{"formula": "Mg6O8Ti", "sg": "Fm-3m", "case": "Ga-for-Mg substitution, with 16.7% gallium", "xc": "ωB97X", "remark": "doubtful", "calculated widest gap near the Fermi level [eV]": 6.562}
{"formula": "CuPY", "sg": "I41md", "case": "(110) slab, t_film = 4.1 Å", "xc": "r²SCAN", "surface energy [J/m²]": 1.42}
{"formula": "Ni2RuW", "sg": "I-4m2", "xc": "r²SCAN", "volume [Å³ per atom]": 12.6}
{"formula": "MgNiSi3", "sg": "I4mm", "xc": "r²SCAN-L", "density of states within about 0.4 eV of the Fermi level [states/eV per atom]": 0.332}
{"formula": "Cd2P4SiSn", "sg": "I-4", "case": "(100) slab, t_film = 11.5 Å", "xc": "MS1", "ionization potential [eV]": 5.16}
{"formula": "NiRuSi", "sg": "P3m1", "xc": "r²SCAN", "lattice constant a [Å]": 4.014, "lattice constant c [Å]": 5.073}
{"formula": "Ba2Au7Bi", "sg": "P-4m2", "case": "Sb substituting for Bi, 1 in 4", "xc": "r²SCAN", "lattice constant a [Å]": 4.550, "lattice constant c [Å]": 12.16, "mean distance from the doped site to its 8 nearest neighbours [Å]": 3.017, "change in volume per atom [%]": -0.367}
{"formula": "Ti6C5", "case": "(110) film, about 9 Å thick, with Hf for the outermost Ti", "xc": "LDA", "work function [eV]": 2.85}
{"formula": "CdZn4Se3Te2", "sg": "Imm2", "xc": "vdW-DF-C09", "remark": "doubtful: it includes the strain energy of another functional's geometry", "formation energy [eV per atom]": -0.42}
{"formula": "AsIn7N3P3", "sg": "Cm", "case": "Si-for-P substitution (site 1 of 3), 1 of 6 replaced", "xc": "r²SCAN", "substitution energy [eV]": 1.79}
{"formula": "Y5IrZn4", "sg": "P4/mmm", "case": "(110) surface, 9.9 Å film", "xc": "HSE06", "calculated band gap [eV]": 0.00}
{"formula": "C4Nb2Ti3", "sg": "C2/m", "case": "Si-for-C substitution (next to 1 Nb and 5 Ti), 1 of 12 replaced", "xc": "HISS", "density of states within about 0.4 eV of the Fermi level [states/eV per atom]": 0.277}